Q: What does MVS give for BiLuO<sub>4</sub> (space group C2/c, No. 15)?
A: The theoretical E<sub>g</sub>^dir is 1.723 eV.

Task: estimate the HSE result for ZnAu (space group R-3m) (1 + 1 superlattice).
Answer: theoretical E<sub>g</sub> 0.0 eV
When ZnAu (CsCl type, Pm-3m) is measured, the band gap is 0 eV (a metal, no gap).

Q: What does GGA-PBEsol give for Cs<sub>2</sub>SiAs<sub>2</sub> (space group Ibam, No. 72)?
A: The total (electronic + ionic) dielectric constant is 11.

Task: estimate the PET-OMAD-S (machine-learned potential) result for Ag<sub>2</sub>MgTe<sub>2</sub> (space group P-3m1, No. 164) (remark: without LO-TO splitting).
Answer: top zone-centre optical mode 194 1/cm